First-principles data

| Compound | System | Method | Remark | Result |
|---|---|---|---|---|
| Mo(110) (clean surface) | reaction [C6H5N]H* + Ru(EtCp)2 → [C6H5N]Ru(EtCp)* + EtCpH (Ru(EtCp)2 = bis(ethylcyclopentadienyl)ruthenium) at a full inhibitor layer of aniline (bound by aniline → C6H6N* + ½ H2; 2.6 per nm²), A = 1.54 nm², P = 10 Pa | transition-state theory on r2SCAN+rVV10 | not checked against measurements; with estimated vibrations | log10 of the net turnover frequency in s⁻¹ at 150 °C, neglecting competing reactions -33.1; log10 of the net turnover frequency in s⁻¹ at 250 °C, neglecting competing reactions -27.1; log10 of the net turnover frequency in s⁻¹ at 350 °C, neglecting competing reactions -23.0 |
| Si(110) slab with one H adsorbed on each Si atom of the top layer | reaction Si-H* + GeH4 → Si-GeH3* + H2, A = 1.25 nm², P = 10 Pa | transition-state theory on rev-vdW-DF2//r2SCAN+rVV10 | this method missed its lab check on sticking probabilities; an upper limit | log10 of the net turnover frequency in s⁻¹ at 150 °C, neglecting competing reactions -21.9; log10 of the net turnover frequency in s⁻¹ at 250 °C, neglecting competing reactions -17.3; log10 of the net turnover frequency in s⁻¹ at 350 °C, neglecting competing reactions -14.1; log10 of the net turnover frequency in s⁻¹ at 450 °C, neglecting competing reactions -11.8 |
| amorphous HfO₂ with 6.7×10¹⁴ OH/cm² | reaction O-H* + Hf(NMe2)4 → O-Hf(NMe2)3* + HNMe2 (Hf(NMe2)4 = tetrakis(dimethylamido)hafnium) at a full inhibitor layer of 1,2,4-triazole (bound by triazole + OH* → C2H2N3* + H2O; 4.2 per nm²), A = 1.19 nm², P = 10 Pa | transition-state theory on optB88-vdW//r2SCAN+rVV10 | not checked against measurements; a surface atom is drawn up, over an unknown barrier; one patch of a glass that a learned potential made; with estimated vibrations | log10 of the net turnover frequency in s⁻¹ at 150 °C, neglecting competing reactions -4.5; log10 of the net turnover frequency in s⁻¹ at 250 °C, neglecting competing reactions -4.6; log10 of the net turnover frequency in s⁻¹ at 350 °C, neglecting competing reactions -4.7 |
| amorphous Si3N4 with 4.3 NH2 and 4.3 NH per nm² | reaction N-H* + MoCp2H2 → N-MoH(C5H5)2* + H2 (MoCp2H2 = bis(cyclopentadienyl)dihydridomolybdenum), 1.16 nm² cell, gas at 10 Pa | transition-state theory on optB88-vdW//r2SCAN+rVV10 | r2SCAN+rVV10 missed its lab check on sticking probabilities; its edge-sharing tetrahedra may be unusually reactive; one patch of a glass that a learned potential made; the slab has a lower form; with estimated vibrations | log10 of the net turnover frequency in s⁻¹ at 150 °C, neglecting competing reactions -19.7; log10 of the net turnover frequency in s⁻¹ at 250 °C, neglecting competing reactions -16.3; log10 of the net turnover frequency in s⁻¹ at 350 °C, neglecting competing reactions -13.9; log10 of the net turnover frequency in s⁻¹ at 450 °C, neglecting competing reactions -12.2 |
| bare TiN(100) slab | reaction C2H3O2* → CH3* + CO2 at a full inhibitor layer of acetic acid (bound by AcOH → C2H3O2* + ½ H2; 5.6 per nm²), lateral cell area: 1.78 nm² | transition-state theory on r2SCAN+rVV10 | this method missed its lab check on layers' densities and losses; a higher saddle may lie on the way; faster ways of decomposing weren't searched; with estimated vibrations | log10 of the net turnover frequency in s⁻¹ at 150 °C, neglecting competing reactions -17.5; log10 of the net turnover frequency in s⁻¹ at 250 °C, neglecting competing reactions -11.5; log10 of the net turnover frequency in s⁻¹ at 350 °C, neglecting competing reactions -7.5; log10 of the net turnover frequency in s⁻¹ at 450 °C, neglecting competing reactions -4.6 |
| bare W(110) | reaction Mo(cht)(CO)3 → Mo(cht)(CO)2* + CO* (Mo(cht)(CO)3 = tricarbonyl(cycloheptatriene)molybdenum) at a full inhibitor layer of bis(dimethylamino)dimethylsilane (bound by SiMe2(NMe2)2 → SiC4H12N* + C2H6N*; 1.3 per nm²), 1.48 nm² cell, gas at 10 Pa | transition-state theory on r2SCAN+rVV10 | not checked against measurements; a spectator ligand has slipped on or left its metal; from a constrained structure, not a true saddle; the inhibitors move aside, over an unknown barrier; the rate leaves out the wait in a deeper state, so may be far too fast; the top may be a constrained point on the way into the layer; with estimated vibrations | log10 of the net turnover frequency in s⁻¹ at 150 °C, neglecting competing reactions -12.2; log10 of the net turnover frequency in s⁻¹ at 250 °C, neglecting competing reactions -10.8; log10 of the net turnover frequency in s⁻¹ at 350 °C, neglecting competing reactions -9.8 |
| methyl-functionalized amorphous SiO₂ (model of SiOCH) with 2.8 Si-CH₃/nm² and 1.4 OH/nm² | reaction Ru(tmm)(CO)3 → Ru(tmm)(CO)2* + CO (Ru(tmm)(CO)3 = tricarbonyl(trimethylenemethane)ruthenium) at a full inhibitor layer of butyltrihydroxysilane (bound by Si(nBu)(OH)3 → SiC4H11O3* + H*; 2.8 per nm²), A = 1.45 nm², P = 10 Pa | transition-state theory on HSE06-D3(BJ)//r2SCAN+rVV10 | not checked against measurements; a surface atom is drawn up, over an unknown barrier; an unconfirmed saddle; one patch of a glass that a learned potential made; the slab may have a lower form; with estimated vibrations | log10 of the net turnover frequency in s⁻¹ at 150 °C, neglecting competing reactions -20.3; log10 of the net turnover frequency in s⁻¹ at 250 °C, neglecting competing reactions -16.5; log10 of the net turnover frequency in s⁻¹ at 350 °C, neglecting competing reactions -14.0 |
| Cu(111) (clean surface) | reaction [C6H13S]* + HfCl4 → Cl* + [C6H13S]HfCl3 at a full inhibitor layer of hexanethiol (bound by HexSH → C6H13S* + ½ H2; 6.1 per nm²), A = 1.48 nm², P = 10 Pa | transition-state theory on rev-vdW-DF2//r2SCAN+rVV10 | not checked against measurements; from a constrained structure, not a true saddle; the final products' energy is unknown; with estimated vibrations | log10 of the net turnover frequency in s⁻¹ at 150 °C, neglecting competing reactions -40.5; log10 of the net turnover frequency in s⁻¹ at 250 °C, neglecting competing reactions -32.8; log10 of the net turnover frequency in s⁻¹ at 350 °C, neglecting competing reactions -27.5 |
| amorphous Ta2O5 with 4.7 OH per nm² | reaction Hf(NMe2)4 → HfC8H24N4(H2)* (in which the surface's O-H bond parts, with what it took from the surface in brackets; Hf(NMe2)4 = tetrakis(dimethylamido)hafnium) at a full inhibitor layer of trimethoxy(propyl)silane (bound by Si(nPr)(OMe)3 + H* → SiC5H13O2* + CH4O; 1.6 per nm²), 1.27 nm² cell, gas at 10 Pa | transition-state theory on r2SCAN+rVV10 | not checked against measurements; from a constrained structure, not a true saddle; one patch of a glass that a learned potential made; the product can fall back, so it assumes a further step that takes 1 s; the slab has a lower form; the top may be a constrained point on the way into the layer; with estimated vibrations | log10 of the net turnover frequency in s⁻¹ at 150 °C, neglecting competing reactions -10.5; log10 of the net turnover frequency in s⁻¹ at 250 °C, neglecting competing reactions -12.3; log10 of the net turnover frequency in s⁻¹ at 350 °C, neglecting competing reactions -13.5 |
| amorphous Al₂O₃ with 7.2×10¹⁴ OH/cm² | reaction [C6H5O]* + MoO2Cl2 → Cl* + [C6H5O]MoO2Cl at a full inhibitor layer of phenol (bound by phenol + OH* → C6H5O* + H2O; 3.6 per nm²), A = 1.11 nm², P = 10 Pa | transition-state theory on HSE06-D3(BJ)//r2SCAN+rVV10 | not checked against measurements; from a constrained structure, not a true saddle; one patch of a glass that a learned potential made; the products lie above the transition state; the slab has a lower form; with estimated vibrations | log10 of the net turnover frequency in s⁻¹ at 250 °C, neglecting competing reactions -2.5; log10 of the net turnover frequency in s⁻¹ at 400 °C, neglecting competing reactions -2.2; log10 of the net turnover frequency in s⁻¹ at 550 °C, neglecting competing reactions -2.0 |
| Ru(0001) (clean surface) | reaction [C8H10N]* + Ru(EtCp)2 → EtCp* + [C8H10N]Ru(EtCp)* (Ru(EtCp)2 = bis(ethylcyclopentadienyl)ruthenium) at a full inhibitor layer of N,N-dimethylaniline (bound by PhNMe2 → C8H10N* + ½ H2; 1.9 per nm²), A = 1.57 nm², P = 10 Pa | transition-state theory on r2SCAN+rVV10 | not checked against measurements; a structure isn't fully relaxed; from a constrained structure, not a true saddle; the final products' energy is unknown; with estimated vibrations | log10 of the net turnover frequency in s⁻¹ at 150 °C, neglecting competing reactions -69.0; log10 of the net turnover frequency in s⁻¹ at 250 °C, neglecting competing reactions -56.1; log10 of the net turnover frequency in s⁻¹ at 350 °C, neglecting competing reactions -47.3 |
| Cu₂O(100) model of the Cu native oxide, with 5.6 bridging OH sites per nm² | reaction [C4H9O3P]H* + MoCl5 → [C4H9O3P]MoCl4* + HCl at a full inhibitor layer of butylphosphonic acid (bound by BuPO3H2 + OH* → PC4H10O3* + H2O; 5.6 per nm²), A = 1.43 nm², P = 10 Pa | transition-state theory on r2SCAN+rVV10 | not checked against measurements; from a constrained structure, not a true saddle; the adsorbed precursor is ionized, so this holds only at about one per cell; the final products' energy is unknown; with estimated vibrations | log10 of the net turnover frequency in s⁻¹ at 250 °C, neglecting competing reactions -36.7; log10 of the net turnover frequency in s⁻¹ at 400 °C, neglecting competing reactions -28.4; log10 of the net turnover frequency in s⁻¹ at 550 °C, neglecting competing reactions -23.2 |
| monoclinic ZrO₂(1̄11), hydroxylated (4.5 bridging OH per nm²) | reaction C4H9S* + H* → BuSH at a full inhibitor layer of butanethiol (bound by BuSH + OH* → C4H9S* + H2O; 3.0 per nm²), lateral cell area: 1.33 nm² | transition-state theory on HSE06-D3(BJ)//r2SCAN+rVV10 | r2SCAN+rVV10 missed its lab check on layers' densities and losses; the loss may only thin the layer | log10 of the net turnover frequency in s⁻¹ at 150 °C, neglecting competing reactions -6.2; log10 of the net turnover frequency in s⁻¹ at 250 °C, neglecting competing reactions -1.4; log10 of the net turnover frequency in s⁻¹ at 350 °C, neglecting competing reactions 1.8; log10 of the net turnover frequency in s⁻¹ at 450 °C, neglecting competing reactions 4.0 |
| a-WO₃ surface (4.1 OH nm⁻²) representing the native oxide of tungsten | reaction [C4H12NSi]H* + Hf(NMe2)4 → [C4H12NSi]Hf(NMe2)3* + HNMe2 (Hf(NMe2)4 = tetrakis(dimethylamido)hafnium) at a full inhibitor layer of bis(dimethylamino)dimethylsilane (bound by SiMe2(NMe2)2 + 2 H* → SiC4H13N* + C2H7N; 2.0 per nm²), A = 1.46 nm², P = 10 Pa | transition-state theory on r2SCAN+rVV10 | not checked against measurements; a structure isn't fully relaxed; from a constrained structure, not a true saddle; one patch of a glass that a learned potential made; other bonds change too; the reference layer relaxed to a lower form; with estimated vibrations | log10 of the net turnover frequency in s⁻¹ at 150 °C, neglecting competing reactions -14.4; log10 of the net turnover frequency in s⁻¹ at 250 °C, neglecting competing reactions -12.7; log10 of the net turnover frequency in s⁻¹ at 350 °C, neglecting competing reactions -11.6 |
| Pt(111) (clean surface) | reaction Ru(tmm)(CO)3 → Ru(tmm)(CO)2* + CO* (Ru(tmm)(CO)3 = tricarbonyl(trimethylenemethane)ruthenium) at a full inhibitor layer of ethanol (bound by EtOH → C2H5O* + ½ H2; 4.2 per nm²), A = 1.67 nm², P = 10 Pa | transition-state theory on rev-vdW-DF2//r2SCAN+rVV10 | not checked against measurements; from a constrained structure, not a true saddle; the reference layer relaxed to a lower form; the top may be a constrained point on the way into the layer; with estimated vibrations | log10 of the net turnover frequency in s⁻¹ at 150 °C, neglecting competing reactions -25.1; log10 of the net turnover frequency in s⁻¹ at 250 °C, neglecting competing reactions -20.7; log10 of the net turnover frequency in s⁻¹ at 350 °C, neglecting competing reactions -17.7 |
| bare Co(0001) | reaction Ru(tmm)(CO)3 → Ru(tmm)(CO)2* + CO* (Ru(tmm)(CO)3 = tricarbonyl(trimethylenemethane)ruthenium) at a full inhibitor layer of 3-hexyne (bound by hexyne → C6H9* + ½ H2; 3.4 per nm²), 1.47 nm² cell, gas at 10 Pa | transition-state theory on rev-vdW-DF2//r2SCAN+rVV10 | not checked against measurements; from a constrained structure, not a true saddle; the top may be a constrained point on the way into the layer; with estimated vibrations | log10 of the net turnover frequency in s⁻¹ at 150 °C, neglecting competing reactions -27.6; log10 of the net turnover frequency in s⁻¹ at 250 °C, neglecting competing reactions -22.8; log10 of the net turnover frequency in s⁻¹ at 350 °C, neglecting competing reactions -19.5 |